DFT results

amorphous In-Ga-Zn-O (In:Ga:Zn = 1:2:1), Ga atom (bonded to 6 O at 1.92 to 2.16 Å), no defects, quench #8 | r2SCAN with semicore states (remark: such values missed their lab check; a learned potential made the glass) | quadrupole coupling C_Q of ⁷¹Ga: -8.8 MHz
amorphous indium gallium oxide with an atomic In:Ga ratio of 1:2, Ga atom (bonded to 5 O; 3.22 Å from the defect) at interstitial H (charge -1; as H on metal; nearest metals Ga at 1.6 Å, Ga at 1.8 Å, Ga at 2.9 Å, Ga at 3.1 Å and In at 3.2 Å) | r2SCAN (remark: such values missed their lab check; a learned potential made the glass; usually not the lowest form at this charge; includes a lasting rearrangement of the glass) | quadrupole coupling C_Q of ⁷¹Ga: 9.0 MHz | field-gradient asymmetry η: 0.79
amorphous In-Ga-Zn oxide (In:Ga:Zn = 3:2:1), Ga atom (bonded to 4 O; 3.57 Å from the defect) at an O vacancy holding one H (charge +1; as H on metal; the missing O was bonded to 1 In, 1 Ga and 2 Zn; nearest metals In at 2.0 Å, Zn at 2.1 Å, Zn at 2.3 Å, Ga at 2.5 Å and In at 3.6 Å) | LAK on r2SCAN geometries (remark: such values missed their lab check; a learned potential made the glass; includes a lasting rearrangement of the glass) | quadrupole coupling C_Q of ⁷¹Ga: 15.0 MHz
amorphous In-Ga-Zn-O (In:Ga:Zn = 2:3:1), Ga atom (bonded to 5 O at 1.83 to 2.10 Å), no defects, quench #8 | LAK on r2SCAN geometries (remark: such values missed their lab check; a learned potential made the glass) | quadrupole coupling C_Q of ⁷¹Ga: -25.7 MHz
amorphous indium gallium oxide with an atomic In:Ga ratio of 2:1, Ga atom (with a share of the trapped electrons; neighbours O at 1.87, 1.92 and 1.92 Å; nearest metal In at 2.72 Å; 1.68 Å from the defect) at an O vacancy (charge 0; the missing O was bonded to 2 In and 1 Ga; nearest metals Ga at 1.7 Å, In at 1.9 Å, In at 2.4 Å, In at 3.0 Å and Ga at 3.1 Å) | r2SCAN (remark: such values missed their lab check; a learned potential made the glass; the sign means little, as η is near 1) | quadrupole coupling C_Q of ⁷¹Ga: 16.4 MHz | field-gradient asymmetry η: 0.97
Ga2O3 (amorphous), Ga atom (bonded to 4 O; 3.12 Å from the defect) at interstitial H (charge -1; as a hydroxyl; nearest metals Ga at 2.5 Å, Ga at 2.6 Å, Ga at 3.1 Å, Ga at 3.1 Å and Ga at 3.2 Å) | r2SCAN (remark: such values missed their lab check; a learned potential made the glass; metals trap two of the electrons; includes a lasting rearrangement of the glass) | quadrupole coupling C_Q of ⁷¹Ga: -20.1 MHz | field-gradient asymmetry η: 0.12
amorphous indium gallium oxide with an atomic In:Ga ratio of 1:5, Ga atom (bonded to 5 O; 2.57 Å from the defect) at interstitial H (charge -1; as a hydroxyl; nearest metals Ga at 2.6 Å, Ga at 2.6 Å, Ga at 2.8 Å, Ga at 2.8 Å and In at 3.0 Å) | r2SCAN (remark: such values missed their lab check; a learned potential made the glass; the structure isn't a minimum in HSE06; metals trap two of the electrons, and in HSE06 such forms are almost never as stable as charge +1; includes a lasting rearrangement of the glass) | quadrupole coupling C_Q of ⁷¹Ga: 16.0 MHz | field-gradient asymmetry η: 0.28
amorphous InGaZnO4 (cooled at 270 K/ps), Ga atom (bonded to 4 O; 3.14 Å from the defect) at an O vacancy (charge +2; the missing O was bonded to 1 In and 2 Ga; nearest metals Ga at 2.0 Å, In at 2.1 Å, In at 2.8 Å, Ga at 3.0 Å and Ga at 3.1 Å) | r2SCAN (remark: such values missed their lab check; a learned potential made the glass) | quadrupole coupling C_Q of ⁷¹Ga: 23.0 MHz | field-gradient asymmetry η: 0.44
amorphous In-Ga-Zn-O (In:Ga:Zn = 1:4:1), Ga atom (bonded to 4 O; to 5 O without the defect; 2.48 Å from the defect) at interstitial H (charge -1; as a hydroxyl; nearest metals Ga at 2.5 Å, Zn at 2.5 Å, Ga at 2.5 Å, Ga at 2.5 Å and Ga at 2.7 Å) | HSE06 on r2SCAN geometries (remark: such values missed their lab check; a learned potential made the glass; metals trap two of the electrons, and in HSE06 such forms are almost never as stable as charge +1; includes a lasting rearrangement of the glass) | quadrupole coupling C_Q of ⁷¹Ga: -30.3 MHz
amorphous In-Ga-Zn oxide (In:Ga:Zn = 1:1:4), Ga atom (bonded to 4 O; 3.60 Å from the defect) at an O vacancy holding one H (charge +1; as H on metal; the missing O was bonded to 2 In and 2 Zn; nearest metals In at 1.9 Å, Zn at 2.0 Å, Zn at 2.2 Å, In at 3.0 Å and Ga at 3.0 Å) | r2SCAN (remark: such values missed their lab check; a learned potential made the glass) | quadrupole coupling C_Q of ⁷¹Ga: -26.8 MHz | field-gradient asymmetry η: 0.54
amorphous gallium zinc oxide with an atomic Ga:Zn ratio of 5:1, Ga atom (bonded to 5 O; 3.58 Å from the defect) at interstitial H (charge +1; as a hydroxyl; nearest metals Ga at 2.5 Å, Ga at 2.6 Å, Ga at 2.6 Å, Ga at 2.7 Å and Ga at 3.3 Å) | HSE06 on r2SCAN geometries (remark: such values missed their lab check; a learned potential made the glass; includes a lasting rearrangement of the glass) | quadrupole coupling C_Q of ⁷¹Ga: 15.3 MHz
amorphous In-Ga-Zn-O (In:Ga:Zn = 2:1:2), Ga atom (bonded to 4 O; 3.23 Å from the defect) at an O vacancy holding two H (charge 0; as two H on metals; the missing O was bonded to 3 In and 1 Zn; nearest metals In at 2.0 Å, Zn at 2.1 Å, In at 2.2 Å, In at 2.3 Å and Zn at 3.6 Å) | LAK on r2SCAN geometries (remark: such values missed their lab check; a learned potential made the glass) | quadrupole coupling C_Q of ⁷¹Ga: -12.2 MHz
amorphous In-Ga-Zn-O (In:Ga:Zn = 2:1:3), Ga atom (bonded to 4 O; 2.42 Å from the defect) at interstitial H (charge -1; as a hydroxyl; nearest metals Zn at 2.4 Å, Ga at 2.4 Å, Zn at 2.4 Å, Zn at 2.7 Å and Ga at 3.1 Å) | LAK on r2SCAN geometries (remark: such values missed their lab check; a learned potential made the glass; it may ionize in a larger cell; metals trap two of the electrons, and in HSE06 such forms are almost never as stable as charge +1) | quadrupole coupling C_Q of ⁷¹Ga: 24.6 MHz
amorphous gallium zinc oxide with an atomic Ga:Zn ratio of 2:1, Ga atom (bonded to 5 O; to 4 O without the defect; 3.91 Å from the defect) at an O vacancy holding two H (charge 0; as two H on metals; the missing O was bonded to 2 Ga and 2 Zn; nearest metals Ga at 2.2 Å, Ga at 2.4 Å, Zn at 2.5 Å, Zn at 2.6 Å and Ga at 3.6 Å) | HSE06 on r2SCAN geometries (remark: such values missed their lab check; a learned potential made the glass; the sign means little, as η is near 1) | quadrupole coupling C_Q of ⁷¹Ga: 14.4 MHz
amorphous gallium zinc oxide with an atomic Ga:Zn ratio of 1:1, Ga atom (with a share of the trapped electrons; neighbours O at 1.89, 1.93 and 1.98 Å; nearest metal Ga at 2.54 Å; 1.55 Å from the defect) at an O vacancy (charge 0; the missing O was bonded to 2 Ga and 1 Zn; nearest metals Ga at 1.5 Å, Ga at 1.7 Å, Zn at 2.5 Å, Ga at 3.5 Å and Ga at 3.8 Å) | HSE06 on r2SCAN geometries (remark: such values missed their lab check; a learned potential made the glass) | quadrupole coupling C_Q of ⁷¹Ga: 27.1 MHz | field-gradient asymmetry η: 0.76
amorphous In-Ga-Zn oxide (In:Ga:Zn = 2:1:1), Ga atom (bonded to 4 O; 3.10 Å from the defect) at an O vacancy with one H 2.9 Å away (charge -1; as H on metal; the missing O was bonded to 2 In, 1 Ga and 1 Zn; the metals nearest to the vacant site are Ga at 1.6 Å, In at 1.9 Å, Zn at 2.3 Å, In at 2.3 Å and Zn at 3.0 Å) | LAK on r2SCAN geometries (remark: such values missed their lab check; a learned potential made the glass; it may ionize in a larger cell; metals trap two of the electrons, and in HSE06 such forms are almost never as stable as charge +1) | quadrupole coupling C_Q of ⁷¹Ga: 13.3 MHz